Simulation summary

ordered K1.5Na1.5Bi(11-20) surface (P3m1, #156), t_film = 8.4 Å; HSEsol; theoretical band gap: 0.30 eV
BaSrMgZnN (Pmmm, #47); PBEsol; theoretical band gap: 0.00 eV
YSc4Ir5(101) surface (P4/mmm, #123), t_film = 9.5 Å; N12; theoretical band gap: 0.00 eV
orthorhombic SrSnO3 (Pnma), (001) surface, 8.6 Å film; PBEsol; theoretical band gap: 1.33 eV; vs expt.: bulk SrSnO3 (orthorhombic perovskite, Pnma): band gap 4.27 eV (indirect)